First-principles data

transition-state theory on optB88-vdW//r2SCAN+rVV10 predicts that the reaction toluidine → C7H8N* + H* (by N-H scission, opening one of the surface's Si-O bonds; toluidine = p-toluidine) on amorphous SiO2 surface with an OH density of 4.1 nm⁻² (surface cell area 1.45 nm², p = 10 Pa) (remark: r2SCAN+rVV10 missed its lab check on sticking probabilities; one patch of a glass that a learned potential made; the product can fall back, so it assumes a further step that takes 1 s; the slab has a lower form; with estimated vibrations) has a log10 of the site-normalized net reaction rate in s⁻¹ at 150 °C, with competing channels neglected of -10.6, a log10 of the site-normalized net reaction rate in s⁻¹ at 250 °C, with competing channels neglected of -10.8, a log10 of the site-normalized net reaction rate in s⁻¹ at 350 °C, with competing channels neglected of -11.5 and a log10 of the site-normalized net reaction rate in s⁻¹ at 450 °C, with competing channels neglected of -12.0.
transition-state theory on HSE06-D3(BJ)//r2SCAN+rVV10 predicts that the reaction MoOF4 → MoOF3* + F* at a full inhibitor layer of acetic acid (bound by AcOH + NH2* → C2H3O2* + NH3; 4.3 per nm²) on amorphous Si3N4 surface with 4.3 NH2 nm⁻² and 4.3 NH nm⁻² (surface cell area 1.16 nm², p = 10 Pa) (remark: not checked against measurements; from a constrained structure, not a true saddle; its edge-sharing tetrahedra may be unusually reactive; one patch of a glass that a learned potential made; other bonds change too; the product can fall back, so it assumes a further step that takes 1 s; the slab has a lower form; the true top may be higher; with estimated vibrations) has a log10 of the site-normalized net reaction rate in s⁻¹ at 250 °C, with competing channels neglected of -1.2, a log10 of the site-normalized net reaction rate in s⁻¹ at 400 °C, with competing channels neglected of -3.3 and a log10 of the site-normalized net reaction rate in s⁻¹ at 550 °C, with competing channels neglected of -5.0.
transition-state theory on r2SCAN+rVV10 predicts that the reaction [C5H7O2]* + Mo(MeCp)(CO)2(NO) → [C5H7O2]Mo(MeCp)(CO)(NO)* + CO (Mo(MeCp)(CO)2(NO) = dicarbonyl(methylcyclopentadienyl)(nitrosyl)molybdenum) at a full inhibitor layer of acetylacetone (enol) (bound by Hacac → C5H7O2* + ½ H2; 2.7 per nm²) on clean tungsten (110) surface (surface cell area 1.48 nm², p = 10 Pa) (remark: not checked against measurements; a spectator ligand has slipped on or left its metal; an unconfirmed saddle; the separated products may be too high; with estimated vibrations) has a log10 of the site-normalized net reaction rate in s⁻¹ at 150 °C, with competing channels neglected of -26.1, a log10 of the site-normalized net reaction rate in s⁻¹ at 250 °C, with competing channels neglected of -22.1 and a log10 of the site-normalized net reaction rate in s⁻¹ at 350 °C, with competing channels neglected of -19.3.
transition-state theory on optB88-vdW//r2SCAN+rVV10 predicts that the reaction O-H* + HfCp(NMe2)3 → O-Hf(C5H5)(NMe2)2* + HNMe2 (HfCp(NMe2)3 = (cyclopentadienyl)tris(dimethylamido)hafnium) at a full inhibitor layer of acetylacetone (enol) (bound by Hacac + OH* → C5H7O2* + H2O; 3.3 per nm²) on amorphous HfO2 with 6.7 OH per nm² (1.19 nm² cell, gas at 10 Pa) (remark: not checked against measurements; a higher saddle may lie on the way; a surface atom is drawn up, over an unknown barrier; an unconfirmed saddle; one patch of a glass that a learned potential made; with estimated vibrations) has a log10 of the site-normalized net reaction rate in s⁻¹ at 150 °C, with competing channels neglected of -21.3, a log10 of the site-normalized net reaction rate in s⁻¹ at 250 °C, with competing channels neglected of -18.6 and a log10 of the site-normalized net reaction rate in s⁻¹ at 350 °C, with competing channels neglected of -16.7.
transition-state theory on rev-vdW-DF2//r2SCAN+rVV10 predicts that the reaction [C4H9S]* + Mo(PhEt)2 → [C4H9S]Mo(PhEt)* + PhEt (Mo(PhEt)2 = bis(ethylbenzene)molybdenum) at a full inhibitor layer of butanethiol (bound by BuSH → C4H9S* + ½ H2; 5.9 per nm²) on clean molybdenum (110) surface (surface cell area 1.54 nm², p = 10 Pa) (remark: not checked against measurements; a structure isn't fully relaxed; from a constrained structure, not a true saddle; its electronic state is in doubt; the final products' energy is unknown; with estimated vibrations) has a log10 of the site-normalized net reaction rate in s⁻¹ at 150 °C, with competing channels neglected of -95.3, a log10 of the site-normalized net reaction rate in s⁻¹ at 250 °C, with competing channels neglected of -77.5 and a log10 of the site-normalized net reaction rate in s⁻¹ at 350 °C, with competing channels neglected of -65.4.
transition-state theory on HSE06-D3(BJ)//r2SCAN+rVV10 gives the reaction Mo(CO)6 → Mo(CO)5* + CO at a full inhibitor layer of bis(dimethylamino)dimethylsilane (bound by SiMe2(NMe2)2 + H* → SiC4H12N* + C2H7N; 1.8 per nm²), less one molecule per cell, on amorphous Al2O3 surface with an OH density of 7.2 nm⁻² (surface cell area 1.11 nm², p = 10 Pa) (remark: not checked against measurements; an unconfirmed saddle; one patch of a glass that a learned potential made; the slab has a lower form; with estimated vibrations) a log10 of the site-normalized net reaction rate in s⁻¹ at 150 °C, with competing channels neglected of -4.8, a log10 of the site-normalized net reaction rate in s⁻¹ at 250 °C, with competing channels neglected of -4.0 and a log10 of the site-normalized net reaction rate in s⁻¹ at 350 °C, with competing channels neglected of -3.4.
transition-state theory on r2SCAN+rVV10 gives the reaction [C5H4N]* + Ru(PhEt)(Et-chd) → [C5H4N]Ru(PhEt)* + Et-chd (Ru(PhEt)(Et-chd) = (1-ethyl-1,4-cyclohexadiene)(ethylbenzene)ruthenium) at a full inhibitor layer of pyridine (bound by pyridine → C5H4N* + ½ H2; 4.5 per nm²), less one molecule per cell, on bare TiN(100) slab (surface cell area 1.78 nm², p = 10 Pa) (remark: not checked against measurements; from a constrained structure, not a true saddle; its electronic state is in doubt; the final products' energy is unknown; with estimated vibrations) a log10 of the site-normalized net reaction rate in s⁻¹ at 150 °C, with competing channels neglected of -57.0, a log10 of the site-normalized net reaction rate in s⁻¹ at 250 °C, with competing channels neglected of -46.4 and a log10 of the site-normalized net reaction rate in s⁻¹ at 350 °C, with competing channels neglected of -39.2.
transition-state theory on HSE06-D3(BJ)//r2SCAN+rVV10 gives the reaction Ru(EtCp)2 → C14H17Ru* + H* (by C-H scission, and then H2O leaves to the gas; Ru(EtCp)2 = bis(ethylcyclopentadienyl)ruthenium) at a full inhibitor layer of (dimethylamino)trimethylsilane (bound by SiMe3(NMe2) + H* → SiC3H9* + C2H7N; 2.8 per nm²) on Cu2O(100) with bridging OH at an areal density of 5.6/nm², standing in for copper's native oxide (surface cell area 1.43 nm², p = 10 Pa) (remark: not checked against measurements; a higher saddle may lie on the way; a surface atom is drawn up, over an unknown barrier; an unconfirmed saddle; with estimated vibrations) a log10 of the site-normalized net reaction rate in s⁻¹ at 150 °C, with competing channels neglected of -34.8, a log10 of the site-normalized net reaction rate in s⁻¹ at 250 °C, with competing channels neglected of -27.7 and a log10 of the site-normalized net reaction rate in s⁻¹ at 350 °C, with competing channels neglected of -22.8.
transition-state theory on optB88-vdW//r2SCAN+rVV10 gives the reaction Hf(OtBu)4 → Hf(OtBu)3* + OtBu* (Hf(OtBu)4 = tetrakis(tert-butoxo)hafnium) at a full inhibitor layer of aniline (bound by aniline → C6H6N* + ½ H2; 1.9 per nm²) on clean ruthenium (0001) surface (surface cell area 1.57 nm², p = 10 Pa) (remark: not checked against measurements; the product can fall back, so it assumes a further step that takes 1 s; with estimated vibrations) a log10 of the site-normalized net reaction rate in s⁻¹ at 150 °C, with competing channels neglected of -5.7, a log10 of the site-normalized net reaction rate in s⁻¹ at 250 °C, with competing channels neglected of -7.6 and a log10 of the site-normalized net reaction rate in s⁻¹ at 350 °C, with competing channels neglected of -9.2.
transition-state theory on optB88-vdW//r2SCAN+rVV10 predicts that the reaction [C5H7O2]* + Hf(NEtMe)4 → NEtMe* + [C5H7O2]Hf(NEtMe)3* (Hf(NEtMe)4 = tetrakis(ethylmethylamido)hafnium) at a full inhibitor layer of acetylacetone (enol) (bound by Hacac → C5H7O2* + ½ H2; 2.7 per nm²), less one molecule per cell, on clean copper (111) surface (surface cell area 1.48 nm², p = 10 Pa) (remark: not checked against measurements; a product has no bond to the surface, and might desorb; from a constrained structure, not a true saddle; the product can fall back, so it assumes a further step that takes 1 s; with estimated vibrations) has a log10 of the site-normalized net reaction rate in s⁻¹ at 150 °C, with competing channels neglected of 4.1, a log10 of the site-normalized net reaction rate in s⁻¹ at 250 °C, with competing channels neglected of 4.0 and a log10 of the site-normalized net reaction rate in s⁻¹ at 350 °C, with competing channels neglected of 1.9.
transition-state theory on optB88-vdW//r2SCAN+rVV10 gives the reaction [C4H12NSi]* + Ru(tmm)(CO)3 → [C4H12NSi]Ru(tmm)(CO)2* + CO (Ru(tmm)(CO)3 = tricarbonyl(trimethylenemethane)ruthenium) at a full inhibitor layer of bis(dimethylamino)dimethylsilane (bound by SiMe2(NMe2)2 + H* → SiC4H12N* + C2H7N; 2.0 per nm²), less one molecule per cell, on amorphous TiO2 surface with an OH density of 4.1 nm⁻² (surface cell area 1.46 nm², p = 10 Pa) (remark: not checked against measurements; an unconfirmed saddle; one patch of a glass that a learned potential made; with estimated vibrations) a log10 of the site-normalized net reaction rate in s⁻¹ at 150 °C, with competing channels neglected of -16.1, a log10 of the site-normalized net reaction rate in s⁻¹ at 250 °C, with competing channels neglected of -13.2 and a log10 of the site-normalized net reaction rate in s⁻¹ at 350 °C, with competing channels neglected of -11.2.